First-principles data

| Formula | Symmetry | Functional | Result |
|---|---|---|---|
| francium osmium fluoride (FrOsF6) | R-3m, no. 166 | r2SCAN meta-GGA | osmium electric field gradient (V_zz) -1.89 ×10²¹ V/m²; EFG asymmetry parameter η at the Os site 0.00; magnitude of C_Q(Os) 39.3 MHz; highest pure quadrupole resonance frequency of osmium 19.7 MHz |
| intermetallic HfNiAu | Cmcm, no. 63 | r2SCAN meta-GGA | gold electric field gradient (V_zz) -17.7 ×10²¹ V/m²; EFG asymmetry parameter η at the Au site 0.23; magnitude of C_Q(Au) 234 MHz; highest pure quadrupole resonance frequency of gold 118 MHz |
| ScNiRhPt | Pmmm | r2SCAN meta-GGA | platinum electric field gradient (V_zz) -14.7 ×10²¹ V/m²; EFG asymmetry parameter η at the Pt site 0.60 |
| intermetallic LaIrPd | Imma, no. 74 | r2SCAN meta-GGA | iridium electric field gradient (V_zz) -22.9 ×10²¹ V/m²; EFG asymmetry parameter η at the Ir site 0.17 |
| La3IrSn3 | C2/m | r2SCAN meta-GGA | iridium electric field gradient (V_zz) 14.8 ×10²¹ V/m²; EFG asymmetry parameter η at the Ir site 0.14; magnitude of C_Q(Ir) 292 MHz; highest pure quadrupole resonance frequency of iridium 146 MHz |
| lithium lanthanum plutonium nitride (LiLaPu2N4) | Cmcm, no. 63 | r2SCAN meta-GGA | lithium electric field gradient (V_zz) 0.06 ×10²¹ V/m²; EFG asymmetry parameter η at the Li site 0.10; magnitude of C_Q(Li) 0.054 MHz; highest pure quadrupole resonance frequency of lithium 0.027 MHz; lanthanum electric field gradient (V_zz) 6.98 ×10²¹ V/m²; EFG asymmetry parameter η at the La site 0.23 |
| intermetallic Ta6Mo5Pt | Immm, no. 71 | r2SCAN meta-GGA | platinum electric field gradient (V_zz) 4.97 ×10²¹ V/m²; EFG asymmetry parameter η at the Pt site 0.28 |
| lithium protactinium tin selenide (Li2PaSnSe4) | P2/m, no. 10 | r2SCAN meta-GGA | tin electric field gradient (V_zz) 2.57 ×10²¹ V/m²; EFG asymmetry parameter η at the Sn site 0.31 |
| intermetallic PdAuZn5 | P4/mmm, no. 123 | r2SCAN meta-GGA | gold electric field gradient (V_zz) 19.3 ×10²¹ V/m²; EFG asymmetry parameter η at the Au site 0.00 |
| intermetallic MgAg3Au4 | I4/mmm, no. 139 | r2SCAN meta-GGA | gold electric field gradient (V_zz) -6.23 ×10²¹ V/m²; EFG asymmetry parameter η at the Au site 0.93 |
| cesium cerium gold telluride (CsCeAuTe3) | Cmcm, no. 63 | r2SCAN+rVV10 | gold electric field gradient (V_zz) -5.21 ×10²¹ V/m²; EFG asymmetry parameter η at the Au site 0.14 |
| calcium nickel nitride (CaNiN) | P4/mmm, no. 123 | r2SCAN meta-GGA | calcium electric field gradient (V_zz) 6.09 ×10²¹ V/m²; EFG asymmetry parameter η at the Ca site 0.00; magnitude of C_Q(Ca) 6.01 MHz; highest pure quadrupole resonance frequency of calcium 1.29 MHz; nickel electric field gradient (V_zz) -2.57 ×10²¹ V/m²; EFG asymmetry parameter η at the Ni site 0.00 |
| intermetallic Co2Pd2Pt | Immm, no. 71 | r2SCAN meta-GGA | platinum electric field gradient (V_zz) -6.55 ×10²¹ V/m²; EFG asymmetry parameter η at the Pt site 0.76 |
| BaCa2MgPd | P4/mmm | r2SCAN meta-GGA | barium electric field gradient (V_zz) 0.80 ×10²¹ V/m²; EFG asymmetry parameter η at the Ba site 0.00; magnitude of C_Q(Ba) 4.57 MHz; highest pure quadrupole resonance frequency of barium 2.28 MHz; calcium electric field gradient (V_zz) -4.72 ×10²¹ V/m²; EFG asymmetry parameter η at the Ca site 0.01 |
| CaMgAuAl | Cmc21 | r2SCAN meta-GGA | gold electric field gradient (V_zz) 22.7 ×10²¹ V/m²; EFG asymmetry parameter η at the Au site 0.17; magnitude of C_Q(Au) 301 MHz; highest pure quadrupole resonance frequency of gold 151 MHz |
| calcium cobalt platinum silicide (CaCoPt2Si2) | Cmmm, no. 65 | r2SCAN meta-GGA | platinum electric field gradient (V_zz) -12.8 ×10²¹ V/m²; EFG asymmetry parameter η at the Pt site 0.09 |
| intermetallic NiAuSn2 | P-3m1, no. 164 | r2SCAN meta-GGA | gold electric field gradient (V_zz) -23.8 ×10²¹ V/m²; EFG asymmetry parameter η at the Au site 0.00 |
| ZrIrPdGa | I-4m2 | r2SCAN meta-GGA | iridium electric field gradient (V_zz) -12.7 ×10²¹ V/m²; EFG asymmetry parameter η at the Ir site 0.00 |
| intermetallic Ca8Cu2Au | Cm, no. 8 | r2SCAN meta-GGA | gold electric field gradient (V_zz) -9.52 ×10²¹ V/m²; EFG asymmetry parameter η at the Au site 0.20 |
| BaPdAgAu | R3m | r2SCAN meta-GGA | gold electric field gradient (V_zz) 34.3 ×10²¹ V/m²; EFG asymmetry parameter η at the Au site 0.00 |
| intermetallic Y3NiPt2Zn3 | P-62m, no. 189 | r2SCAN meta-GGA | platinum electric field gradient (V_zz) 25.1 ×10²¹ V/m²; EFG asymmetry parameter η at the Pt site 0.00 |
| SrPtGa2 | Cmcm | r2SCAN meta-GGA | platinum electric field gradient (V_zz) 15.9 ×10²¹ V/m²; EFG asymmetry parameter η at the Pt site 0.42 |
| Ba6IrP2Br3 | C2/m, no. 12 | r2SCAN+rVV10 | iridium electric field gradient (V_zz) 0.142 ×10²¹ V/m²; EFG asymmetry parameter η at the Ir site 0.78; magnitude of C_Q(Ir) 2.80 MHz; highest pure quadrupole resonance frequency of iridium 1.54 MHz |
| intermetallic SrAuBi3 | Pmn21, no. 31 | r2SCAN+rVV10 | gold electric field gradient (V_zz) 6.23 ×10²¹ V/m²; EFG asymmetry parameter η at the Au site 0.92 |
| intermetallic Ba5Cu2Ga | I4/mcm, no. 140 | r2SCAN meta-GGA | gallium electric field gradient (V_zz) 0.28 ×10²¹ V/m²; EFG asymmetry parameter η at the Ga site 0.00 |
| Cs3PbHg2F9 | P-3m1 | r2SCAN meta-GGA | lead electric field gradient (V_zz) -0.70 ×10²¹ V/m²; mercury electric field gradient (V_zz) 0.61 ×10²¹ V/m²; EFG asymmetry parameter η at the Hg site 0.00; magnitude of C_Q(Hg) 5.71 MHz; highest pure quadrupole resonance frequency of mercury 2.85 MHz |
| Ti2Fe2RhIrAl2 | P-4m2, no. 115 | r2SCAN meta-GGA | iridium electric field gradient (V_zz) -0.80 ×10²¹ V/m²; EFG asymmetry parameter η at the Ir site 0.00; magnitude of C_Q(Ir) 15.9 MHz; highest pure quadrupole resonance frequency of iridium 7.93 MHz |
| Y3Rh2PtSn3 | P-62m | r2SCAN meta-GGA | platinum electric field gradient (V_zz) 9.18 ×10²¹ V/m²; EFG asymmetry parameter η at the Pt site 0.00 |
| barium platinum tin silicide (BaPtSn2Si) | I4mm, no. 107 | r2SCAN meta-GGA | platinum electric field gradient (V_zz) -11.4 ×10²¹ V/m²; EFG asymmetry parameter η at the Pt site 0.00 |
| intermetallic YPdAu2 | Fmmm, no. 69 | r2SCAN meta-GGA | gold electric field gradient (V_zz) -7.96 ×10²¹ V/m²; EFG asymmetry parameter η at the Au site 0.40; magnitude of C_Q(Au) 105 MHz; highest pure quadrupole resonance frequency of gold 54.0 MHz |
| HgVSbCl6 | P312, no. 149 | r2SCAN+U+rVV10 | mercury electric field gradient (V_zz) -2.21 ×10²¹ V/m²; EFG asymmetry parameter η at the Hg site 0.00; magnitude of C_Q(Hg) 20.7 MHz; highest pure quadrupole resonance frequency of mercury 10.3 MHz |
| NiIr2S4 | Fd-3m | r2SCAN meta-GGA | iridium electric field gradient (V_zz) -7.91 ×10²¹ V/m²; EFG asymmetry parameter η at the Ir site 0.13 |